First-principles data

According to rev-vdW-DF2, a substitutional Al impurity at the Ge site (Al(Ge)) (site 1 of 3) in monoclinic Ge₃N₈Sn₃ (Pm, #6) (1 of 6 replaced) (remark: doubtful) has a net spin moment of the cell of 0.011 μB and a largest spin moment on one atom of 0.001 μB.

According to DFT-PBEsol, a substitutional Sb impurity at the S site (Sb(S)) (site 2 of 3) in trigonal Cd₄S₃Te (P3m1, #156) (1 of 12 replaced) (remark: doubtful: the moment doesn't fit the electron count, so bands are partly filled on this k-mesh) has a net spin moment of the cell of 0.558 μB and a largest spin moment on one atom of 0.072 μB.

At the DFT (r2SCAN) level, P substituting for O in ZnCr2O4 (I41/amd) (1 in 16) shows a net spin moment of the cell of 1 μB and a largest spin moment on one atom of 2.450 μB.

At the DFT (LDA) level, a substitutional Ge impurity at the Al site (Ge(Al)) in wurtzite AlN (doped at 1 in 18, biaxially strained by -0.5% in the (0001) plane) (remark: doubtful) shows a net spin moment of the cell of 0.482 μB and a largest spin moment on one atom of 0.082 μB.

According to DFT (LDA), a neutral Al vacancy (V(Al)) (site 3 of 3) in trigonal Al₃GaN₄ (P3m1, #156) (32-atom simulation cell) (remark: doubtful) has a net spin moment of the cell of 1.006 μB.

At the DFT (LDA) level, C substituting for N in wurtzite InN (P63mc) (25% C) (remark: doubtful) shows a net spin moment of the cell of 0.000 μB and a largest spin moment on one atom of 0.000 μB.

According to DFT (LDA), a substitutional Mg impurity at the Ga site (Mg(Ga)) in trigonal GaInN₂ (P3m1, #156) (1 of 9 replaced) (remark: doubtful) has a net spin moment of the cell of 0.000 μB and a largest spin moment on one atom of 0.000 μB.

According to DFT (LDA), a substitutional N impurity at the O site (N(O)) (next to 2 Hf and 1 Ti) in tetragonal Hf₂O₈TiZr (P4̄m2, #115) (1 of 16 replaced) has a net spin moment of the cell of 1 μB and a largest spin moment on one atom of 0.471 μB.

According to DFT (LDA), a neutral Mo-on-Ge antisite (next to 5 Ge, 2 Mo and 3 W) in WMo2Ge6 (C222) (36-atom cell) has a net spin moment of the cell of 0.002 μB and a largest spin moment on one atom of 0.000 μB.

At the PBE+U level, a substitutional Al impurity at the Zn site (Al(Zn)) (site 1 of 2) in alpha-O₈V₂Zn₃ (1 of 6 replaced) shows a net spin moment of the cell of 1 μB and a largest spin moment on one atom of 0.328 μB.

At the DFT-PBE level, the neutral Fe self-interstitial (Feᵢ) in half-Heusler FeNbSb (24-atom simulation cell) (remark: doubtful: the moment doesn't fit the electron count, so bands are partly filled on this k-mesh) shows a net spin moment of the cell of 1.865 μB and a largest spin moment on one atom of 1.764 μB.

According to DFT-PBE, a substitutional Te impurity at the I site (Te(I)) in rock-salt INa (12.5% Te doping) has a net spin moment of the cell of 1 μB and a largest spin moment on one atom of 0.318 μB.